Simulation summary

r2SCAN+rVV10 gives YSbAs2 (Pm, monoclinic) a stiffness coefficient c44 of 17.4 GPa, a stiffness coefficient c55 of 18.3 GPa, a stiffness coefficient c66 of 70.6 GPa, a stiffness coefficient c15 of 0.9 GPa, a stiffness coefficient c25 of 0.0 GPa and a stiffness coefficient c35 of -4.1 GPa.

r²SCAN predicts that Pb3Y (Pm-3m, cubic) (remark: elastically unstable) has a stiffness coefficient c11 of 52.4 GPa, a stiffness coefficient c12 of 56.0 GPa and a stiffness coefficient c44 of 18.9 GPa.

r2SCAN+U gives CrIn2BaF8 (P-1, triclinic) a stiffness coefficient c24 of 12.2 GPa, a stiffness coefficient c25 of -4.7 GPa, a stiffness coefficient c26 of -5.0 GPa, a stiffness coefficient c34 of 6.7 GPa, a stiffness coefficient c35 of -12.6 GPa and a stiffness coefficient c36 of -13.0 GPa.

r²SCAN predicts that Sc2O (P-3m1) has a stiffness coefficient c11 of 235 GPa, a stiffness coefficient c12 of 51.2 GPa, a stiffness coefficient c13 of 51.5 GPa, a stiffness coefficient c33 of 225 GPa, a stiffness coefficient c44 of 58.7 GPa and a stiffness coefficient c14 of -13.8 GPa.

r2SCAN+rVV10 gives C12H10Cl2N2O6 (P-1) a stiffness coefficient c45 of -1.1 GPa, a stiffness coefficient c46 of 11.4 GPa and a stiffness coefficient c56 of -3.1 GPa.

r2SCAN+U predicts that Mn2FeCr3O8 (R-3m) has a stiffness coefficient c11 of 282 GPa, a stiffness coefficient c12 of 141 GPa, a stiffness coefficient c13 of 129 GPa, a stiffness coefficient c33 of 291 GPa, a stiffness coefficient c44 of 56.6 GPa and a stiffness coefficient c14 of 17.2 GPa.

r²SCAN predicts that NbCuS3 (Pnma, orthorhombic) has a stiffness coefficient c11 of 66.0 GPa, a stiffness coefficient c12 of 31.7 GPa, a stiffness coefficient c13 of 30.5 GPa, a stiffness coefficient c22 of 146 GPa, a stiffness coefficient c23 of 21.3 GPa and a stiffness coefficient c33 of 62.0 GPa.

r²SCAN predicts that AuPd5Te (P4/mmm, tetragonal) has a stiffness coefficient c11 of 179 GPa, a stiffness coefficient c12 of 128 GPa, a stiffness coefficient c13 of 135 GPa, a stiffness coefficient c33 of 184 GPa, a stiffness coefficient c44 of 57.3 GPa and a stiffness coefficient c66 of 51.2 GPa.

r²SCAN predicts that Zr4CaO9 (C2/m, monoclinic) has a stiffness coefficient c44 of 59.5 GPa, a stiffness coefficient c55 of 87.9 GPa, a stiffness coefficient c66 of 72.6 GPa, a stiffness coefficient c15 of -29.4 GPa, a stiffness coefficient c25 of -27.4 GPa and a stiffness coefficient c35 of 3.2 GPa.

r²SCAN predicts that AlCo2Gd2 (Immm, orthorhombic) has a stiffness coefficient c44 of 24.3 GPa, a stiffness coefficient c55 of 35.0 GPa and a stiffness coefficient c66 of 39.1 GPa.

r²SCAN predicts that Al3Ga4Sr (P4/mmm, tetragonal) has a stiffness coefficient c11 of 87.1 GPa, a stiffness coefficient c12 of 56.3 GPa, a stiffness coefficient c13 of 32.2 GPa, a stiffness coefficient c33 of 128 GPa, a stiffness coefficient c44 of 40.1 GPa and a stiffness coefficient c66 of 14.5 GPa.

r²SCAN gives ZrNiSb (Pnma) a stiffness coefficient c44 of 71.0 GPa, a stiffness coefficient c55 of 62.9 GPa and a stiffness coefficient c66 of 69.7 GPa.